Simulation summary

CaRh3InGe in P-6m2 was studied in DFT-PBEsol, where its cell volume per atom equals 18.2 Å³/atom. Within DFT-HSE06, trigonal Li2SrPbAs2 in No. 164 is found to have a cell volume per atom of 22.7 Å³/atom. Within AM05, triclinic CsKSb2STe2Se in No. 1 is found to have a cell volume per atom of 40.5 Å³/atom. monoclinic ZnCdSSe in No. 8 (at 1.5 GPa) was studied in vdW-DF, where its cell volume per atom equals 25.9 Å³/atom. Within HSE06+D3(BJ), monoclinic SnBrI3 in No. 4 is found to have a cell volume per atom of 41.6 Å³/atom. tetragonal TiRuAl2 in No. 119 was studied in DFT (LDA), where its cell volume per atom equals 13.9 Å³/atom. Within BLYP, orthorhombic K2Li4BiSb in No. 25 is found to have a cell volume per atom of 30.4 Å³/atom. rhombohedral LaNiSi2 in No. 160 was studied in DFT-r2SCAN, where its cell volume per atom equals 18.7 Å³/atom.